First-principles data

| Compound | Symmetry | Functional | Energy of mixing from Mg4Ta2O9 and Mg4Nb2O9 in the P-3c1 structure [meV/atom] |
|---|---|---|---|
| magnesium tantalum niobium oxide Mg8Ta3NbO18 | P3 | DFT-PBEsol | -0.148 |
| Mg4TaNbO9 | P3c1 | MACE-MPA-0 (machine-learned potential) | -0.453 |